[r2SCAN with semicore states] amorphous InGaZnO4, Zn atom (bonded to 5 O at 1.91 to 2.13 Å), defect-free, quenched sample 6 (remark: such values missed their lab check; a learned potential made the glass): quadrupole coupling C_Q of ⁶⁷Zn = 19.7 MHz